Computed values

1. Al(N(CH3)2)2(hfac) adsorbed on Al/Cu-terminated η2-CuAl(001) (axes b < c < a), hfac: hexafluoroacetylacetonate: RPBE//rev-vdW-DF2 (remark: the same calculation in rev-vdW-DF2 missed its lab check on binding energies) ΔG_ads (harmonic approximation, 200 °C, 10 Pa) 0.56 eV, ΔG_ads (harmonic approximation, 300 °C, 10 Pa) 0.92 eV, ΔG_ads (harmonic approximation, 400 °C, 10 Pa) 1.27 eV
2. C2H4 adsorbed on the Al-terminated Ni2Al3(10-11) surface: optB88-vdW//rev-vdW-DF2 (remark: the same calculation in rev-vdW-DF2 missed its lab check on binding energies) ΔG_ads (harmonic approximation, 200 °C, 10 Pa) -0.50 eV, ΔG_ads (harmonic approximation, 300 °C, 10 Pa) -0.25 eV, ΔG_ads (harmonic approximation, 400 °C, 10 Pa) 0.00 eV
3. Al(hfac)I2 adsorbed on Al/Cu-terminated θ-CuAl2(101), hfac: hexafluoroacetylacetonate: rev-vdW-DF2 (remark: this method missed its lab check on binding energies; some starts fell apart, so it may be short-lived) ΔG_ads (harmonic approximation, 200 °C, 10 Pa) -0.42 eV, ΔG_ads (harmonic approximation, 300 °C, 10 Pa) -0.11 eV, ΔG_ads (harmonic approximation, 400 °C, 10 Pa) 0.19 eV
4. HCHO adsorbed on RuAl(110) exposing both Al and Ru atoms: rev-vdW-DF2 (remark: this method missed its lab check on binding energies) ΔG_ads (harmonic approximation, 200 °C, 10 Pa) -0.46 eV, ΔG_ads (harmonic approximation, 300 °C, 10 Pa) -0.19 eV, ΔG_ads (harmonic approximation, 400 °C, 10 Pa) 0.07 eV
5. CH2CHCHCH2 on Rh(100): optB88-vdW//rev-vdW-DF2 (remark: the same calculation in rev-vdW-DF2 missed its lab check on binding energies) ΔG_ads (harmonic approximation, 200 °C, 10 Pa) -1.30 eV, ΔG_ads (harmonic approximation, 300 °C, 10 Pa) -1.03 eV, ΔG_ads (harmonic approximation, 400 °C, 10 Pa) -0.75 eV
6. ZrCp2Cl2 adsorbed on Al-terminated D023-ZrAl3(110): optB88-vdW//rev-vdW-DF2 (remark: the same calculation in rev-vdW-DF2 missed its lab check on binding energies) ΔG_ads (harmonic approximation, 200 °C, 10 Pa) 0.25 eV, ΔG_ads (harmonic approximation, 300 °C, 10 Pa) 0.52 eV, ΔG_ads (harmonic approximation, 400 °C, 10 Pa) 0.78 eV
7. cyclo[C(CH2)CHCHCHCH] adsorbed on Ir(100): r2SCAN+rVV10//rev-vdW-DF2 (remark: the same calculation in rev-vdW-DF2 missed its lab check on binding energies) ΔG_ads (harmonic approximation, 200 °C, 10 Pa) -3.43 eV, ΔG_ads (harmonic approximation, 300 °C, 10 Pa) -3.13 eV, ΔG_ads (harmonic approximation, 400 °C, 10 Pa) -2.83 eV
8. Zr(CH3O)(MeCp)2(CH3) adsorbed on Si-terminated ZrSi2(021) (axes c < a < b): r2SCAN+rVV10//rev-vdW-DF2 (remark: the same calculation in rev-vdW-DF2 missed its lab check on binding energies) ΔG_ads (harmonic approximation, 200 °C, 10 Pa) -0.06 eV, ΔG_ads (harmonic approximation, 300 °C, 10 Pa) 0.25 eV, ΔG_ads (harmonic approximation, 400 °C, 10 Pa) 0.56 eV
9. Ni(iPr-dad)2 adsorbed on Ni(111), iPr-dad: 1,4-diisopropyl-1,4-diazabutadiene: rev-vdW-DF2 (remark: this method missed its lab check on binding energies) ΔG_ads (harmonic approximation, 200 °C, 10 Pa) -1.27 eV, ΔG_ads (harmonic approximation, 300 °C, 10 Pa) -0.90 eV, ΔG_ads (harmonic approximation, 400 °C, 10 Pa) -0.54 eV
10. HfI4 adsorbed on Hf/N-terminated HfN(100): optB88-vdW//rev-vdW-DF2 (remark: the same calculation in rev-vdW-DF2 missed its lab check on binding energies) ΔG_ads (harmonic approximation, 200 °C, 10 Pa) -3.48 eV, ΔG_ads (harmonic approximation, 300 °C, 10 Pa) -3.19 eV, ΔG_ads (harmonic approximation, 400 °C, 10 Pa) -2.90 eV
11. SiHI3–MoSi2(110) adsorption system (tetragonal substrate, molybdenum/silicon surface termination): optB88-vdW//rev-vdW-DF2 (remark: the same calculation in rev-vdW-DF2 missed its lab check on binding energies; some starts fell apart, so it may be short-lived) ΔG_ads (harmonic approximation, 200 °C, 10 Pa) -1.70 eV, ΔG_ads (harmonic approximation, 300 °C, 10 Pa) -1.42 eV, ΔG_ads (harmonic approximation, 400 °C, 10 Pa) -1.15 eV